When ferroelectric lithium niobate(11-20) (7.8 Å thick film) is calculated with HSE06@PBE, the CBM depth below vacuum is 3.42 eV. When LiNbO3 (R3c) is measured, the electron affinity is 1.5 eV.
When a sheet of InGaS2 (R3m) (2 layers) is calculated with r2SCAN+D3(BJ) (remark: doubtful), the CBM depth below vacuum is 4.16 eV.
When a 2D slab of Sb2SeTe2 is calculated with PBEsol (remark: doubtful), the CBM depth below vacuum is 4.47 eV.
We ran r2SCAN on a 2D slab of rhombohedral tungsten disulfide (1 ML) and found that its CBM depth below vacuum is 3.85 eV.
We ran PBEsol on TlSbPBr(11-20) (R3m, no. 160) (7.9 Å thick film) and found that its CBM depth below vacuum is 3.16 eV.
We ran PBEsol on the (11-20) surface of Be3ZnS2Se2 (R3m) (7.2 Å film) and found that its CBM depth below vacuum is 3.50 eV.
We ran optB88-vdW on a 2D slab of tin platinum selenide SnPtSe4 (P2/m, no. 10) (2-layer-thick film) and found that its CBM depth below vacuum is 4.99 eV.
We ran PBEsol on ordered GeS0.2Te0.8(010) (Cm, no. 8) (4.1 Å thick film) and found that its CBM depth below vacuum is 4.05 eV.
When a 2D slab of ordered GeTe0.75S0.25 is calculated with PBE0@PBE, the CBM depth below vacuum is 2.91 eV.
We ran r2SCAN on the (001) surface of CsI (Fm-3m) (7.8 Å film) and found that its CBM depth below vacuum is 1.06 eV. Experimentally, CsI (Pm-3m) has an electron affinity of 0.1 eV.
When ordered Ge0.5Si0.5O2(100) (Pmn21, no. 31) (5.6 Å thick film) is calculated with HSE06@PBE, the CBM depth below vacuum is 4.79 eV.
We ran HSE06@PBE on the (110) surface of zinc-blende CdTe (F-43m) (13.8 Å film) and found that its CBM depth below vacuum is 3.67 eV. As measured, CdTe (cubic, F-43m) has an electron affinity of 4.28 eV.
We ran LDA on a 2D slab of GeSb2SeTe3 (R3m, no. 160) (1 ML) and found that its CBM depth below vacuum is 4.98 eV.
We ran r2SCAN on ferroelectric sodium nitrite(110) (6.1 Å thick film) and found that its CBM depth below vacuum is 2.96 eV.
We ran HSE06@PBE on the (001) surface plane of aluminum nitride (AlN) (Fm-3m, no. 225) (10.1 Å thick film) and found that its CBM depth below vacuum is 1.16 eV. Experimentally, AlN (phase not stated) has an electron affinity of 1.9 eV (clean surface, approximate).
We ran HSE06@PBE on a 2D slab of germanium carbide (GeC) (P-6m2, no. 187) (3-layer-thick film) and found that its CBM depth below vacuum is 3.11 eV.
When CdHgAsI(11-20) (R3m, no. 160) (6.9 Å thick film) is calculated with PBE, the CBM depth below vacuum is 4.03 eV.
When a 2D slab of SbAsP2 (P1, no. 1) (2-layer-thick film) is calculated with HSEsol (remark: doubtful: the step to a band edge, which was taken from another method's bands, may not hold here), the CBM depth below vacuum is 3.58 eV.
When ordered AlP0.6As0.4(11-20) (R3m, no. 160) (3.9 Å thick film) is calculated with PBE, the CBM depth below vacuum is 3.73 eV.
We ran HSE06 on a 2D slab of Ge2SiH (Br substitution at the outermost H sites) and found that its CBM depth below vacuum is 4.42 eV.
We ran PBEsol on the (11-20) surface of MgZn2Te3 (P3m1) (6.5 Å film) and found that its CBM depth below vacuum is 3.68 eV.
When the (11-20) surface of wurtzite CdS (P63mc) (10.3 Å film) is calculated with r2SCAN, the CBM depth below vacuum is 4.13 eV. In experiments on CdS (P63mc), the electron affinity is 4.5 eV (n-type).
We ran PBE0@PBE on a 2D slab of BiSbTe3 (C2/m, no. 12) (1 ML) and found that its CBM depth below vacuum is 3.80 eV.
When ordered Ga0.5Al0.5N(11-20) (P3m1, no. 156) (9.4 Å thick film) is calculated with HSE06@PBE, the CBM depth below vacuum is 3.08 eV.
When the (11-20) surface plane of potassium hexafluoroarsenate (KAsF6) (R-3, no. 148) (3.7 Å thick film) is calculated with PBEsol, the CBM depth below vacuum is 3.77 eV.
When GeSi2(010) (Imm2, no. 44) (d_slab = 11.7 Å, hydrogen termination) is calculated with LDA, the CBM depth below vacuum is 3.78 eV.
When GaAlNAs(11-20) (P3m1, no. 156) (7.1 Å thick film) is calculated with PBEsol, the CBM depth below vacuum is 4.49 eV.
When the (10-10) surface plane of sodium lanthanum telluride NaLaTe2 (R-3m, no. 166) (6.6 Å thick film) is calculated with r2SCAN, the CBM depth below vacuum is 2.92 eV.
We ran r2SCAN on MgSnCS(11-20) (R3m, no. 160) (3.8 Å thick film) and found that its CBM depth below vacuum is 4.24 eV.
When WZ aluminum arsenide(10-10) (7.0 Å thick film) is calculated with PBE, the CBM depth below vacuum is 3.77 eV. In experiments on AlAs (zincblende, F-43m), the electron affinity is 3.5 eV (298 K).
We ran PBE on the (010) surface plane of lanthanum lutetium oxide La3LuO6 (Cm, no. 8) (5.8 Å thick film) (remark: doubtful: the cell's symmetry or starting geometry may have kept it from a lower structure) and found that its CBM depth below vacuum is 1.19 eV.
When zinc-blende aluminum antimonide(110) (6.6 Å thick film) is calculated with PW91, the CBM depth below vacuum is 4.87 eV. When it is measured, the electron affinity is 3.6 eV (single crystal, (110) face, 300 K).